DFT results

PBE+D4 predicts that CaCuOS (Pmmm, orthorhombic) has a mean Fermi velocity ⟨vF⟩ of 6.247 10⁵ m/s.